r²SCAN predicts that an O atom (bonded to 3 In and 1 Zn; 3.85 Å from the defect) at interstitial H (charge +1; as a hydroxyl; nearest metals In at 2.4 Å, In at 2.5 Å, In at 2.6 Å, In at 2.8 Å and In at 3.3 Å) in a-In-Zn-O (cation ratio In:Zn = 5:1) (remark: such values missed their lab check; a learned potential made the glass) has a quadrupole coupling C_Q of ¹⁷O of 2.37 MHz and a field-gradient asymmetry η of 0.58.
r2SCAN with semicore states gives an O atom (bonded to 2 In and 2 Zn at 2.00 to 2.18 Å) in underdense amorphous InGaZnO4 of density 5.24 g/cm³ (quenched sample no. 8, free of defects) (remark: such values missed their lab check; a learned potential made the glass) a quadrupole coupling C_Q of ¹⁷O of -2.52 MHz.
HSE06 on r2SCAN geometries gives an O atom (bonded to 2 In, 1 Ga and 1 Zn; 2.86 Å from the defect) at an O vacancy holding two H (charge 0; as two H on metals; the missing O was bonded to 2 In and 1 Zn; nearest metals In at 2.1 Å, In at 2.1 Å, Zn at 2.2 Å, In at 3.2 Å and Zn at 3.2 Å) in amorphous In-Ga-Zn-O (In:Ga:Zn = 5:1:3) (remark: such values missed their lab check; a learned potential made the glass) a quadrupole coupling C_Q of ¹⁷O of -1.39 MHz.
r²SCAN gives an O atom (bonded to 1 In and 3 Zn; 3.14 Å from the defect) at interstitial H (charge -1; as H on metal; nearest metals In at 1.8 Å, In at 2.0 Å, Zn at 3.0 Å, Zn at 3.0 Å and Zn at 3.2 Å) in amorphous In-Ga-Zn oxide (In:Ga:Zn = 1:1:4) (remark: such values missed their lab check; a learned potential made the glass; usually not the lowest form at this charge; includes a lasting rearrangement of the glass) a quadrupole coupling C_Q of ¹⁷O of 1.82 MHz and a field-gradient asymmetry η of 0.41.
LAK on r2SCAN geometries gives an O atom (bonded to 2 In and 2 Ga at 1.86 to 2.51 Å) in amorphous In-Ga-Zn-O (In:Ga:Zn = 3:2:1) (quenched sample no. 1, free of defects) (remark: such values missed their lab check; a learned potential made the glass) a quadrupole coupling C_Q of ¹⁷O of 3.51 MHz.
HSE06 on r2SCAN geometries predicts that an O atom (bonded to 1 In and 3 Zn; 3.40 Å from the defect) at an O vacancy holding two H (charge +2; as one H on metal and a hydroxyl; the missing O was bonded to 3 In and 1 Zn; nearest metals Zn at 2.1 Å, In at 2.1 Å, In at 2.2 Å, In at 2.7 Å and Zn at 2.8 Å) in a-In-Zn-O (cation ratio In:Zn = 1:3) (remark: such values missed their lab check; a learned potential made the glass) has a quadrupole coupling C_Q of ¹⁷O of -1.45 MHz.
HSE06 on r2SCAN geometries gives an O atom (bonded to 3 In and 1 Zn; 2.47 Å from the defect) at interstitial H (charge -1; as H on metal; nearest metals Ga at 1.8 Å, In at 1.8 Å, Zn at 2.5 Å, In at 2.8 Å and Ga at 2.8 Å) in amorphous In-Ga-Zn-O (In:Ga:Zn = 4:2:3) (remark: such values missed their lab check; a learned potential made the glass; usually not the lowest form at this charge) a quadrupole coupling C_Q of ¹⁷O of 1.69 MHz.
r²SCAN gives an O atom (bonded to 3 In; 3.24 Å from the defect) at an O vacancy holding two H (charge 0; as two H on metals; the missing O was bonded to 2 In and 2 Zn; nearest metals Zn at 2.0 Å, In at 2.1 Å, In at 2.2 Å, Zn at 2.5 Å and Zn at 3.4 Å) in amorphous In-Ga-Zn-O (In:Ga:Zn = 2:1:1) (remark: such values missed their lab check; a learned potential made the glass) a quadrupole coupling C_Q of ¹⁷O of 4.93 MHz and a field-gradient asymmetry η of 0.52.